pair of neutral N and S atoms in vacuum, lowest electronic state found, interaction energy divided by the bare nuclear Coulomb repulsion by scalar-relativistic r2SCAN (remark: not checked against measurements) -> Coulomb screening function at an internuclear distance of 0.8 Å 0.0333, Coulomb screening function at an internuclear distance of 0.9 Å 0.0195, Coulomb screening function at an internuclear distance of 1 Å 0.00998, Coulomb screening function at an internuclear distance of 1.1 Å 0.00366, Coulomb screening function at an internuclear distance of 1.2 Å -0.000352, Coulomb screening function at an internuclear distance of 1.3 Å -0.00275
gas-phase reaction Si(CH3)3(OCH3) + Si(NH2)4 → Si(CH3)3(NHSi(NH2)3) + CH3OH, second reactant: a molecular model of an amino group; surface modeled: silicon nitride by transition-state theory with Eckart tunneling on ωB97M-V//ωB97X-D3(BJ) (remark: not checked against measurements) -> log10 of the fraction of collisions leading to reaction at 100 °C (high-pressure limit) -25.3, log10 of the fraction of collisions leading to reaction at 200 °C (high-pressure limit) -21.3, log10 of the fraction of collisions leading to reaction at 300 °C (high-pressure limit) -18.7, log10 of the fraction of collisions leading to reaction at 400 °C (high-pressure limit) -16.9